Crystal & Space group & Case & Method & Volume [Å³/atom] \\
\hline
FeVAs2 & Pbcn, No. 60 & no spin & r2SCAN & 14 \\
InZn2AgTe4 & Pm, No. 6 & - & r2SCAN+rVV10 & 31 \\
YNi9Zn2 & P4/mbm & - & r2SCAN & 12 \\
RuSc2GeSi & C2/m, No. 12 & - & r2SCAN+rVV10 & 17 \\
Zr3Sc2N4 & C2/m, No. 12 & - & r2SCAN & 13 \\
TiSiO4 & F-43m & - & HSE06 & 20 \\
RuTh2 & I4/mcm, No. 140 & - & r2SCAN & 25 \\
Rh3La2Ge & R-3m, No. 166 & - & r2SCAN & 19 \\
Ga2Sr3As4 & C2/c, No. 15 & - & r2SCAN+rVV10 & 27 \\
ReVO4 & C2/m, No. 12 & - & r2SCAN & 10 \\
Zn2CdO3 & Cc, No. 9 & - & r2SCAN+rVV10 & 13 \\
GaCaP & Pnma, No. 62 & - & r2SCANh & 22 \\